At the transition-state theory on PBEsol with r2SCAN+rVV10's prefactor level, a single Ni atom adsorbed at an A-type, square-microfaceted step of Ag(111) (remark: the same calculation in r2SCAN+rVV10 missed its lab check on barriers; functionals disagree on its spin; only a scale, as the barrier is under 3 kT) shows a single-path rate of terrace migration by hopping at 100 °C of 1.6e+11 s⁻¹, a single-path rate of terrace migration by hopping at 250 °C of 3.3e+11 s⁻¹ and a single-path rate of terrace migration by hopping at 400 °C of 4.9e+11 s⁻¹.
According to transition-state theory on PBEsol with r2SCAN+rVV10's prefactor, a single Al adatom at a close-packed step of Ir(100) (remark: the same calculation in r2SCAN+rVV10 missed its lab check on barriers) has a single-path rate of terrace migration by hopping at 25 °C of 9.2e-07 s⁻¹, a single-path rate of terrace migration by hopping at 100 °C of 0.0059 s⁻¹, a single-path rate of terrace migration by hopping at 250 °C of 130 s⁻¹ and a single-path rate of terrace migration by hopping at 400 °C of 33000 s⁻¹.
According to transition-state theory on RPBE with PBEsol's prefactor, a single Au atom adsorbed at an A-type, square-microfaceted step of Pt(111) (remark: the same calculation in r2SCAN+rVV10 missed its lab check on barriers) has a single-path rate of terrace migration by hopping at 25 °C of 5e+09 s⁻¹, a single-path rate of terrace migration by hopping at 100 °C of 1.5e+10 s⁻¹ and a single-path rate of terrace migration by hopping at 250 °C of 5.6e+10 s⁻¹.
According to transition-state theory on RPBE with r2SCAN+rVV10's prefactor, a single Zr adatom at an A step (with a square microfacet) of Al(111) (remark: the same calculation in r2SCAN+rVV10 missed its lab check on barriers; the adatom is metastable, as it's lower once it enters or rearranges the surface) has a single-path rate of terrace migration by hopping at 25 °C of 5.8e+10 s⁻¹.
At the transition-state theory on r2SCAN+rVV10 with RPBE's prefactor level, one Co adatom at the triangular-microfaceted B step of the Ni(111) surface (remark: this method missed its lab check on barriers; the adatom is metastable, as it's lower once it enters or rearranges the surface; only a scale, as the barrier is under 3 kT) shows a single-path rate of terrace migration by hopping at 100 °C of 2.2e+11 s⁻¹, a single-path rate of terrace migration by hopping at 250 °C of 4.5e+11 s⁻¹ and a single-path rate of terrace migration by hopping at 400 °C of 6.6e+11 s⁻¹.
According to transition-state theory on RPBE with PBEsol's prefactor, a single Zr adatom at a close-packed step of V(110) (remark: the same calculation in r2SCAN+rVV10 missed its lab check on barriers; only a scale, as the barrier is under 3 kT) has a single-path rate of terrace migration by hopping at 250 °C of 1.5e+11 s⁻¹ and a single-path rate of terrace migration by hopping at 400 °C of 2.7e+11 s⁻¹.
According to transition-state theory on RPBE with r2SCAN+rVV10's prefactor, a single Bi adatom at a close-packed step of W(110) (remark: the same calculation in r2SCAN+rVV10 missed its lab check on barriers) has a single-path rate of terrace migration by hopping at 25 °C of 1500 s⁻¹, a single-path rate of terrace migration by hopping at 100 °C of 96000 s⁻¹, a single-path rate of terrace migration by hopping at 250 °C of 1.1e+07 s⁻¹ and a single-path rate of terrace migration by hopping at 400 °C of 1.5e+08 s⁻¹.
At the transition-state theory on RPBE with PBEsol's prefactor level, a single Sn atom adsorbed at an A-type, square-microfaceted step of Hf(0001) (remark: the same calculation in r2SCAN+rVV10 missed its lab check on barriers; the slab's magnetism may be an artefact) shows a single-path rate of terrace migration by hopping at 25 °C of 3.5e+09 s⁻¹, a single-path rate of terrace migration by hopping at 100 °C of 1.2e+10 s⁻¹ and a single-path rate of terrace migration by hopping at 250 °C of 5e+10 s⁻¹.
According to transition-state theory on RPBE, a single Zn adatom at a close-packed step of fcc Co(100) (remark: the same calculation in r2SCAN+rVV10 missed its lab check on barriers) has a single-path rate of terrace migration by hopping at 25 °C of 8.8e+07 s⁻¹, a single-path rate of terrace migration by hopping at 100 °C of 7.3e+08 s⁻¹, a single-path rate of terrace migration by hopping at 250 °C of 8.1e+09 s⁻¹ and a single-path rate of terrace migration by hopping at 400 °C of 3.1e+10 s⁻¹.
According to transition-state theory on r2SCAN+rVV10 with PBEsol's prefactor, a single Pd atom adsorbed at an A-type, square-microfaceted step of Rh(111) (remark: this method missed its lab check on barriers; the slab's magnetism may be an artefact) has a single-path rate of terrace migration by hopping at 25 °C of 7.1e+09 s⁻¹, a single-path rate of terrace migration by hopping at 100 °C of 2.1e+10 s⁻¹ and a single-path rate of terrace migration by hopping at 250 °C of 7.4e+10 s⁻¹.
According to transition-state theory on PBEsol, a single Hf adatom at a B step (with a triangular microfacet) of Zn(0001) (remark: the same calculation in r2SCAN+rVV10 missed its lab check on barriers; probably depends on the cell's size; the prefactor is assumed, and may be tenfold off) has a single-path rate of terrace migration by hopping at 25 °C of 0.0022 s⁻¹, a single-path rate of terrace migration by hopping at 100 °C of 3.5 s⁻¹, a single-path rate of terrace migration by hopping at 250 °C of 17000 s⁻¹ and a single-path rate of terrace migration by hopping at 400 °C of 2e+06 s⁻¹.
According to transition-state theory on PBEsol with r2SCAN+rVV10's prefactor, a single In atom adsorbed at an A-type, square-microfaceted step of Cu(111) (remark: the same calculation in r2SCAN+rVV10 missed its lab check on barriers; only a scale, as the barrier is under 3 kT) has a single-path rate of terrace migration by hopping at 25 °C of 2.5e+11 s⁻¹, a single-path rate of terrace migration by hopping at 100 °C of 3.2e+11 s⁻¹, a single-path rate of terrace migration by hopping at 250 °C of 4.3e+11 s⁻¹ and a single-path rate of terrace migration by hopping at 400 °C of 5e+11 s⁻¹.
At the transition-state theory on RPBE with r2SCAN+rVV10's prefactor level, a single Al adatom at a B step (with a triangular microfacet) of Au(111) (remark: the same calculation in r2SCAN+rVV10 missed its lab check on barriers; the adatom is metastable, as it's lower once it enters or rearranges the surface; only a scale, as the barrier is under 3 kT) shows a single-path rate of terrace migration by hopping at 25 °C of 2.1e+12 s⁻¹, a single-path rate of terrace migration by hopping at 100 °C of 2.3e+12 s⁻¹, a single-path rate of terrace migration by hopping at 250 °C of 2.6e+12 s⁻¹ and a single-path rate of terrace migration by hopping at 400 °C of 2.8e+12 s⁻¹.
At the transition-state theory on RPBE with PBEsol's prefactor level, a single Ag atom adsorbed at an A-type, square-microfaceted step of Ru(0001) (remark: the same calculation in r2SCAN+rVV10 missed its lab check on barriers; only a scale, as the barrier is under 3 kT) shows a single-path rate of terrace migration by hopping at 25 °C of 9.4e+10 s⁻¹, a single-path rate of terrace migration by hopping at 100 °C of 1.5e+11 s⁻¹, a single-path rate of terrace migration by hopping at 250 °C of 2.7e+11 s⁻¹ and a single-path rate of terrace migration by hopping at 400 °C of 3.8e+11 s⁻¹.
According to transition-state theory on PBEsol, a single Rh adatom at an A step (with a square microfacet) of Pd(111) (remark: the same calculation in r2SCAN+rVV10 missed its lab check on barriers; the adatom is metastable, as it's lower once it enters or rearranges the surface) has a single-path rate of terrace migration by hopping at 25 °C of 9.4e+10 s⁻¹.
At the transition-state theory on r2SCAN+rVV10 level, a single Hf atom adsorbed at an A-type, square-microfaceted step of Re(0001) (remark: this method missed its lab check on barriers; only a scale, as the barrier is under 3 kT) shows a single-path rate of terrace migration by hopping at 250 °C of 7.9e+10 s⁻¹ and a single-path rate of terrace migration by hopping at 400 °C of 1.5e+11 s⁻¹.